DFT results

compound & space group & theory & result \\
\hline
Ba3Tm2ReO9 & P-3m1 & r²SCAN & Re local moment (4f moments not included) 0.44 μ_B \\
Pr$_{6}$Fe$_{13}$Cd & I4/mcm & r²SCAN & Cd local moment (4f moments not included) 0.13 μ_B \\
DyFe2Si2 & I4/mmm & r²SCAN & Fe local moment (4f moments not included) 2.60 μ_B; Si local moment (4f moments not included) -0.06 μ_B \\
PrNi$_{4}$Cd & F$\bar{4}$3m & r²SCAN & Pr local moment (4f moments not included) -0.05 μ_B; Ni local moment (4f moments not included) 0.25 μ_B \\
Pd$_{2}$PrO$_{4}$ & I4$_{1}$/a & r²SCAN & Pd local moment (4f moments not included) 0.08 μ_B \\
o-holmium manganite & - & r2SCAN+U & Mn local moment (4f moments not included) 3.34 μ_B \\
Ho$_{6}$Mn$_{23}$ & Fm$\bar{3}$m & r²SCAN & Ho local moment (4f moments not included) 0.13 μ_B \\
Sm$_{7}$VO$_{4}$Se$_{8}$ & Pbam & r²SCAN & V local moment (4f moments not included) 1.48 μ_B \\
Tb2CuB8O16 & P21/c & r2SCAN+U & Cu local moment (4f moments not included) 0.74 μ_B \\
HoHg2 & P6/mmm & r²SCAN & Ho local moment (4f moments not included) 0.11 μ_B \\
Sm$_{3}$Rh & Pnma & r²SCAN & Rh local moment (4f moments not included) 0.03 μ_B \\
CsCl-type SmCd & Pm$\bar{3}$m & r²SCAN & Sm local moment (4f moments not included) 0.21 μ_B; Cd local moment (4f moments not included) 0.04 μ_B \\
TmFe4Si2 & Pnnm & r²SCAN & Tm local moment (4f moments not included) -0.10 μ_B; Si local moment (4f moments not included) -0.07 μ_B \\
PmScNpO$_{6}$ & P$\bar{3}$1c & r²SCAN & Np local moment (4f moments not included) 1.01 μ_B; O local moment (4f moments not included) -0.04 μ_B \\
TbFe2Si2 & I4/mmm & r²SCAN & Fe local moment (4f moments not included) 2.61 μ_B; Si local moment (4f moments not included) -0.06 μ_B \\
Pr2Fe17N3 & R-3m & r²SCAN & Pr local moment (4f moments not included) -0.13 μ_B; N local moment (4f moments not included) 0.05 μ_B \\